With LDA, we obtain for rhombohedral WIn6O12 in R-3, No. 148 ((0001) plane strained biaxially by +1.5%) a mean electron effective mass of 0.24 m_e.
Calculations on orthorhombic AlB2N3 in Fmm2, No. 42 (under 1.5 GPa pressure) with rev-vdW-DF2 yield a mean electron effective mass of 0.47 m_e.
Calculations on SnHf3O8 in Cmmm with PBE yield a mean electron effective mass of 0.51 m_e.
With WC, we obtain for orthorhombic AlGaBAs3 in C2221, No. 20 a mean electron effective mass of 0.33 m_e.
With r2SCAN, we obtain for monoclinic PbGeSi4N8 in Pm, No. 6 a mean electron effective mass of 0.53 m_e.
With LAK, we obtain for KSrZrNbO6 in F-43m a mean electron effective mass of 0.54 m_e.
With GLLB-SC, we obtain for trigonal AlGa2N3 in P-3m1, No. 164 (under 8 GPa pressure) a mean electron effective mass of 0.32 m_e.
With r2SCAN, we obtain for TaNbO5 in Cm (-2.25% biaxial strain in the (001) plane, other dimensions held) a mean electron effective mass of 0.84 m_e.
With PW91, we obtain for monoclinic V2NbTaO10 in Pm, No. 6 (+2.25% [010]/[100] shear strain) (remark: doubtful) a mean electron effective mass of 1.46 m_e.
Calculations on β-Mg2P2O7 ((001) plane strained biaxially by -1.6%) with PBEsol yield a mean electron effective mass of 0.46 m_e.
Calculations on monoclinic ScLuSi2S7 in C2, No. 5 (under 8 GPa pressure) with r2SCAN yield a mean electron effective mass of 0.73 m_e.
Calculations on In4Se3S in P3m1 with PBEsol+D3 (remark: doubtful: the gap is so narrow that the bands may be inverted) yield a mean electron effective mass of 0.07 m_e.
Calculations on Li7Ag2N3 in R-3m with LDA (remark: doubtful: the gap is so narrow that the bands may be inverted) yield a mean electron effective mass of 0.19 m_e.
Calculations on HfWO5 in Pmn21 (+2% biaxial strain in the (010) plane, other dimensions held) with PBE yield a mean electron effective mass of 0.76 m_e.
With PBE, we obtain for orthorhombic Hf2GeSiO8 in Cmmm, No. 65 a mean electron effective mass of 0.41 m_e.
Calculations on monoclinic HfMg4SiO8 in C2/m, No. 12 (under 8 GPa pressure) with PBE yield a mean electron effective mass of 0.45 m_e.